First-principles data

SmMn2O5 mullite | HSE (remark: 4f levels left out) | calculated min. direct gap: 3.10 eV
Cu2MgSnS4 [I-42m], (001) surface | r2SCAN+rVV10 | surface energy σ: 0.50 J/m2
Mg2CdSe3 [Cmc21] | r2SCANh | net magnetic moment μ: 0.00 μB per atom
Na2Mg2O3 [P21/c] | r²SCAN | average volume per atom: 12.8 Å³ per atom